vacancy-ordered double perovskite cesium hexabromostannate; PET-OMat-S+D3(BJ) (machine-learned potential); VRH shear modulus G 5.56 GPa; modulus of elasticity (Hill average) 14.36 GPa; elastic stiffness coefficient c11 16.25 GPa; elastic stiffness coefficient c12 9.03 GPa; elastic stiffness coefficient c44 7.44 GPa; isotropic Poisson ratio (VRH) 0.291
WS2 (tungsten disulfide) in Fd-3m, cell parameters taken from SnS2; PET-MAD-S 1.6 (machine-learned potential); VRH shear modulus G 10.94 GPa; modulus of elasticity (Hill average) 23.91 GPa; elastic stiffness coefficient c11 19.77 GPa; elastic stiffness coefficient c12 4.81 GPa; elastic stiffness coefficient c44 14.11 GPa; isotropic Poisson ratio (VRH) 0.093; vs lab value: WS2 (P63/mmc): Young's modulus 302.4 GPa (monolayer)
ordered Si0.5Ge0.5 in P3m1; PET-OMat-S (machine-learned potential); VRH shear modulus G 51.30 GPa; modulus of elasticity (Hill average) 124.1 GPa; elastic stiffness coefficient c11 144.1 GPa; elastic stiffness coefficient c12 42.66 GPa; elastic stiffness coefficient c13 24.82 GPa; elastic stiffness coefficient c33 167.1 GPa
Zr2CIn MAX phase; SevenNet-0 (machine-learned potential); VRH shear modulus G 40.99 GPa; modulus of elasticity (Hill average) 110.3 GPa; elastic stiffness coefficient c11 172.2 GPa; elastic stiffness coefficient c12 88.25 GPa; elastic stiffness coefficient c13 95.11 GPa; elastic stiffness coefficient c33 175.1 GPa